## C absorbed interstitially just under the (111) surface of Ir, 1.7 C nm⁻², minimum-energy site for 2.15 Å ≤ depth ≤ 4.3 Å
rev-vdW-DF2 results
C height above the topmost atoms of the clean surface: -3.25 Å
d_min(C–Ir): 2.04 Å
AIM atomic charge q_C: -0.57 e